Simulation summary

HISS gives interstitial Ag in 4H-SiC (space group P63mc) (net spin 0 μB at charge +1 and 1 μB at charge 0) (remark: one charge is never the lowest (negative U); one vibration describes it poorly; such values missed their lab check) a Huang–Rhys factor S for relaxation in charge state +1 from the geometry of charge state 0 of 35, a 1D effective phonon energy ħΩ, charge +1, +1/0 CCD of 28 meV, a 1D effective phonon energy ħΩ, charge 0, +1/0 CCD of 22 meV and a photoluminescence linewidth at 0 K for recombination of a valence-band hole with the defect in charge state 0 of 0.30 eV.
DD-r²SCAN predicts that an Au_i center in diamond cubic Si (total spin moment of 1 μB in the 0 charge state and 0 μB in the -1 charge state, with a metastable structure in the 0 charge state) (remark: one charge is never the lowest (negative U); one vibration describes it poorly; such values missed their lab check) has a Huang–Rhys factor S for relaxation in charge state 0 from the geometry of charge state -1 of 43, a 1D effective phonon energy ħΩ, charge 0, 0/-1 CCD of 10 meV and a 1D effective phonon energy ħΩ, charge -1, 0/-1 CCD of 12 meV.